DFT results

wurtzite GaN with Mg on 16.7% of the cation sites and Hf on 16.7% of the cation sites, (0001) film at 0% biaxial strain, one quasi-random Ga32Mg8Hf8N48 cell, single domain | DFT (PBEsol) (remark: not checked against measurements) | piezoelectric constant e33 1.60 C/m² | piezoelectric constant e31 -0.50 C/m² | piezoelectric constant e15 -0.27 C/m² | piezoelectric constant e31,f of a clamped film -1.23 C/m²
C-doped Pca2₁ HfO₂ with C substituting on 1.56% of the anion sublattice and compensating O vacancies on 1.56% of O sites, σ = 0, Hf₃₂CO₆₂ simulation cell, monodomain, direction 1 = longest axis, direction 3 = +P defined from the fluorite structure | HSE06 hybrid DFT (remark: not checked against measurements) | piezoelectric constant e33 -1.00 C/m² | piezoelectric constant e31 -1.67 C/m² | piezoelectric constant e32 -1.18 C/m² | piezoelectric constant e15 -0.23 C/m² | piezoelectric constant e24 0.61 C/m²
polar orthorhombic (Pca21) Hf₀.₅Zr₀.₅O₂ with Y on 3.12% of the cation sites and F on 1.56% of the anion sites, stress-free, one Zr₁₆Hf₁₅YO₆₃F SQS, monodomain, 1 = long axis, 3 = polarization direction with fluorite as the nonpolar reference | r2SCAN meta-GGA (remark: not checked against measurements) | piezoelectric constant e33 -1.35 C/m² | piezoelectric constant e31 -1.84 C/m² | piezoelectric constant e32 -1.64 C/m² | piezoelectric constant e15 -0.30 C/m² | piezoelectric constant e24 0.67 C/m²
polar orthorhombic (Pca21) ZrO2 with La on 9.38% of the cation sites and V on 9.38% of the cation sites, stress-free, one quasi-random Zr26La3V3O64 cell, single domain, axis 1 the long one and 3 along the polarization as counted from fluorite | DFT (PBEsol) (remark: not checked against measurements; the polar phase is strongly distorted) | piezoelectric constant e33 -1.57 C/m² | piezoelectric constant e31 -3.53 C/m² | piezoelectric constant e32 -2.72 C/m² | piezoelectric constant e15 -0.41 C/m² | piezoelectric constant e24 1.03 C/m²
N-doped Pca2₁ Hf₀.₅Zr₀.₅O₂ with N substituting on 3.12% of the anion sublattice and compensating O vacancies on 1.56% of O sites, (001)-oriented film, ε = -2% (biaxial), one Hf₁₆Zr₁₆O₆₁N₂ special quasirandom structure, monodomain, x1 along the long cell axis, x3 along P referenced to fluorite | DFT-LDA (remark: not checked against measurements; functionals disagree widely) | piezoelectric constant e33 -0.71 C/m²
lanthanum-doped wurtzite Zn₀.₆₇Mg₀.₃₃O (4.17% of the cation sites) with 2.08% compensating cation vacancies, zero stress, one Zn₂₉Mg₁₆La₂O₄₈ special quasirandom structure (SQS), single-domain | r²SCAN+rVV10 (remark: not checked against measurements) | piezoelectric constant e33 1.64 C/m² | piezoelectric constant e31 -0.41 C/m² | piezoelectric constant e15 -0.42 C/m² | piezoelectric constant e31,f of a clamped film -1.33 C/m²
wurtzite-type GaN with calcium substituted on 8.33% and titanium on 8.33% of the cation sites, (0001) film, biaxial strain ε = 0%, one Ga₄₀Ca₄Ti₄N₄₈ quasirandom cell, no domain walls | DFT-LDA (remark: not checked against measurements) | piezoelectric constant e33 1.19 C/m² | piezoelectric constant e31 -0.38 C/m² | piezoelectric constant e15 -0.31 C/m² | piezoelectric constant e31,f of a clamped film -0.81 C/m²
wurtzite-phase Al₀.₆₇Sc₀.₃₃N in which arsenic occupies 8.33% of the anion positions, zero stress, one Al₃₂Sc₁₆N₄₄As₄ special quasirandom structure (SQS), single-domain | DFT-LDA (remark: not checked against measurements) | piezoelectric constant e33 1.89 C/m² | piezoelectric constant e31 -0.60 C/m² | piezoelectric constant e15 -0.27 C/m² | piezoelectric constant e31,f of a clamped film -1.54 C/m²
Pca2₁ Hf₀.₂₅Zr₀.₇₅O₂ with 6.25% Ga on cation sites, compensated by vacancies on 1.56% of O sites, stress-free, one Zr₂₃Hf₇Ga₂O₆₃ SQS, monodomain, 1 = long axis, 3 = polarization direction with fluorite as the nonpolar reference | DFT-LDA (remark: not checked against measurements) | piezoelectric constant e33 -1.28 C/m² | piezoelectric constant e31 -0.53 C/m² | piezoelectric constant e32 -1.53 C/m² | piezoelectric constant e15 -0.10 C/m² | piezoelectric constant e24 1.06 C/m²